Calculated properties

[scalar-relativistic r2SCAN] rubidium–hafnium neutral-atom pair in isolation, lowest electronic state found: ΔE from the lowest to the next-lowest electronic configuration found at R = 0.4 Å = 0.52 eV, ΔE from the lowest to the next-lowest electronic configuration found at R = 0.45 Å = 0.73 eV, ΔE from the lowest to the next-lowest electronic configuration found at R = 0.5 Å = 0.11 eV, ΔE from the lowest to the next-lowest electronic configuration found at R = 0.6 Å = 0.17 eV, ΔE from the lowest to the next-lowest electronic configuration found at R = 0.7 Å = 0.21 eV, ΔE from the lowest to the next-lowest electronic configuration found at R = 0.8 Å = 0.57 eV
[scalar-relativistic r2SCAN] beryllium–zirconium neutral-atom pair in isolation, lowest electronic state found: ΔE from the lowest to the next-lowest electronic configuration found at R = 2 Å = 0.39 eV, ΔE from the lowest to the next-lowest electronic configuration found at R = 2.2 Å = 0.03 eV